First-principles data

| Formula | Space group | Functional | G [GPa] | Elastic modulus (E) [GPa] | Poisson's ratio ν | Density [g cm⁻³] | Bulk modulus B [GPa] | Universal anisotropy factor A_U |
|---|---|---|---|---|---|---|---|---|
| C₁₄H₁₅Cl₂NS | P-1 | r²SCAN+rVV10 | 5.7 | 14.8 | 0.29 | 1.47 | 11.4 | 0.67 |
| Sc2Pd2Sn | P4/mbm | r²SCAN | 36.1 | 97.9 | 0.35 | 7.39 | 112 | 0.19 |
| YPd₁₂Bi₃ | P4/mmm | r²SCAN | 41.3 | 113 | 0.37 | 12 | 140 | 0.27 |
| BaV₄O₈ | C2/m | r²SCAN+U | 34.7 | 90.8 | 0.31 | 4.11 | 76.2 | 3.9 |
| Nb5Bi4 | I4/m | r²SCAN | 33.2 | 88.0 | 0.32 | 10.5 | 82.9 | 9.4 |
| Ni6IrPd | P4/mmm | r²SCAN | 101 | 263 | 0.30 | 11.5 | 222 | 0.72 |
| LaRhGa₂Al₄ | P4/mmm | r²SCAN | 63.2 | 156 | 0.24 | 5.44 | 98.7 | 0.04 |
| K3AlP2 | P-1 | r²SCAN+rVV10 | 10.9 | 28.1 | 0.29 | 1.98 | 21.9 | 0.78 |
| PZT 20/80 | Cmm2 | r²SCAN | 46.1 | 117 | 0.27 | 7.73 | 55.7 | 4.5 |
| Hf3Nb2Ge3 | P63/mcm | r²SCAN | 71.8 | 187 | 0.30 | 10.8 | 157 | 0.73 |
| ScPd3Au2 | Cmmm | r²SCAN | 56.8 | 152 | 0.34 | 12.9 | 159 | 0.52 |
| K₂AgSb | Cmcm | r²SCAN+rVV10 | 10.5 | 27.0 | 0.29 | 3.83 | 21.0 | 1.7 |